Simulation summary

amorphous Ga-Zn oxide (Ga:Zn = 5:1), Ga atom (bonded to 4 O; 3.89 Å from the defect) at interstitial H (charge -1; as H on metal; nearest metals Ga at 1.5 Å, Zn at 2.1 Å, Ga at 2.5 Å, Ga at 2.8 Å and Ga at 2.9 Å)
functional: HSE06 on r2SCAN geometries
remark: such values missed their lab check; a learned potential made the glass; usually not the lowest form at this charge; the sign means little, as η is near 1
quadrupole coupling C_Q of ⁷¹Ga: 21.5 MHz

amorphous GaZnO_x (Ga/Zn = 1/2), Ga atom (bonded to 4 O at 1.81 to 1.92 Å), quenched structure 7, no defects
functional: r2SCAN with semicore states
remark: such values missed their lab check; a learned potential made the glass
quadrupole coupling C_Q of ⁷¹Ga: -18.9 MHz